Calculated properties

HSE run on Rh6CaBaGe4 [P6/mmm, No. 191] (remark: doubtful: the cell and its end members may not have kept one structure) finished: ΔE_mix vs. P6/mmm BaRh3Ge2 and P6/mmm CaRh3Ge2 = 11.55 meV per atom